DFT results

Task: estimate the r2SCAN+rVV10 with HSE06 band edges result for Pm3̄m lanthanum aluminate (110) on Pnnm platinum dioxide (110).
Answer: valence offset (film less substrate) -0.980 eV and conduction offset (film less substrate) 1.78 eV

Task: estimate the r2SCAN+rVV10 with HSE06 band edges result for Fd-3m ZnGa2O4(111) on R-3m CuInO2(01-12).
Answer: valence offset (film less substrate) -2.20 eV and conduction offset (film less substrate) 0.533 eV

Q: What does r2SCAN+rVV10 with HSE06 band edges give for R3̄m RbDyO₂ (101̄4) on R3̄c alumina (112̄3) (remark: 4f levels left out)?
A: The valence offset (film less substrate) is 0.563 eV and the conduction offset (film less substrate) is -2.60 eV.

Task: estimate the r2SCAN+rVV10 with HSE06 band edges result for Fm3̄m sodium selenide (111) on R3̄m aluminum carbide (0001).
Answer: valence offset (film less substrate) -1.07 eV and conduction offset (film less substrate) -0.264 eV

Task: estimate the r2SCAN+rVV10 with HSE06 band edges result for I4₁/amd tantalum borate (110) on Cmcm tin selenide (010).
Answer: valence offset (film less substrate) -4.74 eV and conduction offset (film less substrate) 0.0629 eV

Q: What does r2SCAN+rVV10 with HSE06 band edges give for P4̄m2 AlGaAs₂ (112) [zincblende (110)] on F4̄3m cadmium telluride (110)?
A: The valence offset (film less substrate) is 0.195 eV and the conduction offset (film less substrate) is 0.653 eV.

Q: What does r2SCAN+rVV10 with HSE06 band edges give for Pnma TlAgTe(001) on R-3m SnSb2Te4(0001)?
A: The valence offset (film less substrate) is 0.0925 eV and the conduction offset (film less substrate) is 0.754 eV.

Q: What does r2SCAN+rVV10 with HSE06 band edges give for P4̄m2 Si₃Ge (110) [diamond structure (100)] on I4̄2m silver zinc tin sulfide (001)?
A: The valence offset (film less substrate) is 1.02 eV and the conduction offset (film less substrate) is 0.523 eV.

Q: What does r2SCAN+rVV10 with HSE06 band edges give for Pm3̄m strontium zirconate (100) on I4₁/amd zirconium silicate (110)?
A: The valence offset (film less substrate) is 1.32 eV and the conduction offset (film less substrate) is -0.319 eV.

Q: What does r2SCAN+rVV10 with HSE06 band edges give for P2₁/m PbTi₃O₇ (001) on R3̄m RbTmS₂ (0001) (remark: 4f levels left out)?
A: The valence offset (film less substrate) is 0.506 eV and the conduction offset (film less substrate) is 0.610 eV.

Task: estimate the r2SCAN+rVV10 with HSE06 band edges result for I4̄2d copper indium sulfide (110) on P2₁/c lanthanum tantalate (001), coincidence cell 2.
Answer: valence offset (film less substrate) 2.73 eV and conduction offset (film less substrate) -1.08 eV

Q: What does r2SCAN+rVV10 with HSE06 band edges give for P4̄3m copper tantalum telluride (110) on R3̄ calcium stannate (011̄2)?
A: The valence offset (film less substrate) is 2.63 eV and the conduction offset (film less substrate) is -0.538 eV.